Simulation summary

When brittle cleavage on a (100) plane containing an interstitial helium layer in cubic molybdenum (Mo) (Im-3m, cubic) (helium sheet concentration 2.52/nm², equivalent to 1 in every 4 primitive planar cells, neutral supercell, split at an interlayer distance of 1.58 Å) is calculated with PBEsol on rescaled r2SCAN geometries (remark: not checked against measurements; may be of another magnetic state), the change in the rigid work of separation per He atom (from the pure crystal's) is -4.51 eV, the peak traction (in rigid separation, estimated at r2SCAN's peak opening) is 31.6 GPa and the relative change in the peak traction (from the pure crystal's, estimated at r2SCAN's peak opening) is -25.2 %.